TiRhCu2Ni2 (Imm2), 1 + 1 superlattice by SOGGA => volume 11.9 Å³/atom
orthorhombic Ca<sub>2</sub>PdIrIn (Pmmm), (1+1) SL by PBEsol => density of states within about 0.4 eV of the Fermi level 0.463 states/eV per atom
hexagonal Cs<sub>5</sub>KSbAs (P-6m2), (1+1) SL by r²SCAN => density 3.673 g/cm³, mean distance to the nearest neighbour 3.739 Å, lattice constant a 6.359 Å, lattice constant c 11.62 Å, mean distance from As to its 11 nearest neighbours 3.950 Å, mean distance from Sb to its 11 nearest neighbours 3.991 Å
tetragonal VPd<sub>2</sub>Pt<sub>2</sub> (P4/n), (2+2) SL by PET-OMat-S (machine-learned potential) => volume 14.9 Å³/atom